Calculated properties

At the PBE level, YNb (Pm-3m) shows a volume of 23 Å³/atom.
At the PBEsol level, NiPtAg2Cu4 (P4/mmm, No. 123) shows a volume of 13 Å³/atom.